{"formula": "Ga7PAs2Sb4", "sg": "Imm2", "case": "neutral Sb vacancy (site 4 of 4), 28-atom cell", "xc": "HSE", "theoretical energy separation between the highest filled and lowest empty states [eV]": 0.000}
{"formula": "Zr3PdCu2Al3", "sg": "No. 157", "case": "neutral copper on the aluminum site, 27-site supercell", "xc": "r²SCAN", "mean outward displacement of first-shell atoms from the defect site [Å]": -0.016, "maximum host-atom displacement [Å]": 0.074}
{"formula": "Pt2Te3", "sg": "No. 12", "case": "silver substitutional on platinum (next to 6 Te), on 1 of 12 sublattice sites", "xc": "SevenNet-l3i5 (machine-learned potential)", "ΔE_sub [eV]": 1.36}
{"formula": "Ba3InSe4Cl", "sg": "No. 140", "case": "neutral vacant barium site (14-fold site), 36-site supercell", "xc": "r²SCAN", "mean outward displacement of first-shell atoms from the defect site [Å]": 0.090, "maximum host-atom displacement [Å]": 0.262}
{"formula": "ordered PbS0.75Te0.25", "sg": "No. 6", "case": "neutral interstitial tellurium, pure-element reservoirs, 32-atom supercell", "xc": "rVV10", "energy of formation [eV]": 1.78}
{"formula": "(11-20) B4P3As surface", "sg": "No. 156", "case": "4.8 Å thin film", "xc": "GGA-PBEsol", "E_vac − E_CBM [eV]": 5.59}
{"formula": "NbW3Mo2", "sg": "Imma", "case": "(110) surface, 6.1 Å film", "xc": "r²SCAN+SOC", "electronic density of states near the Fermi level (within about 0.2 eV) [states/eV per atom]": 0.902}
{"formula": "B2 RuAl", "case": "copper substitutional on aluminum, on 1 of 16 sublattice sites", "xc": "r²SCAN+SOC", "electronic density of states near the Fermi level (within about 0.4 eV) [states/eV per atom]": 0.778}